Computed values

We ran HSE06 on interstitial H in the SiO2/Si(111) interface region (2.0 Å into the amorphous SiO2 from interface 1, bonded to 1 O at charge +1, bonded to 1 Si at charge -1) (remark: one site in one model; its rebonding leaves an atom further out short of a bond; the defect moves or rebonds away from this site; this method missed its lab check; includes rebonding) and found that its vertical transition level relative to the Si valence band maximum, q = 0 → +1 is -0.08 eV, its reorganization energy in the final charge state, q = 0 → +1 is 0.66 eV and its mass-weighted displacement ΔQ between charge states +1 and 0 is 4.0 amu^½ Å. We ran HSE06 on a Si vacancy near the interface of Si4O5N2 on Si(001) (5.1 Å into the Si from interface 1, at a site bonded to 4 Si) (remark: one site in one model; one charge is only metastable; a nearby site is lower; a lower state of another sort isn't counted; this method missed its lab check) and found that its vertical transition level relative to the Si valence band maximum, q = 0 → -1 is 1.39 eV, its reorganization energy in the final charge state, q = 0 → -1 is 0.24 eV, its vertical transition level relative to the Si valence band maximum, q = -1 → 0 is 0.87 eV, its reorganization energy in the final charge state, q = -1 → 0 is 0.28 eV and its mass-weighted displacement ΔQ between charge states 0 and -1 is 3.1 amu^½ Å. We ran HSE06 on V_Si near the HfSiO4/Si(001) interface (4.6 Å into the Si from interface 1, the upper (001) face of Si against HfSiO4, at a site bonded to 4 Si) (remark: one site in one model; a nearby site is lower; a lower state of another sort isn't counted; not converged with the cell's size; this method missed its lab check; includes rebonding) and found that its vertical transition level relative to the Si valence band maximum, q = -1 → -2 is 1.34 eV, its reorganization energy in the final charge state, q = -1 → -2 is 0.28 eV, its vertical transition level relative to the Si valence band maximum, q = -2 → -1 is 0.85 eV, its reorganization energy in the final charge state, q = -2 → -1 is 0.20 eV and its mass-weighted displacement ΔQ between charge states -1 and -2 is 3.0 amu^½ Å. When V_Si near the HfO2/Si(001) interface (8.5 Å into the Si from interface 2, the lower (001) face of Si against HfO2, at a site bonded to 4 Si) is calculated with HSE06 (remark: one site in one model; a nearby site is lower; a lower state of another sort isn't counted; this method missed its lab check; includes rebonding), the vertical transition level relative to the Si valence band maximum, q = -1 → -2 is 1.43 eV, the reorganization energy in the final charge state, q = -1 → -2 is 0.36 eV, the vertical transition level relative to the Si valence band maximum, q = -2 → -1 is 0.77 eV, the reorganization energy in the final charge state, q = -2 → -1 is 0.30 eV and the mass-weighted displacement ΔQ between charge states -1 and -2 is 5.9 amu^½ Å.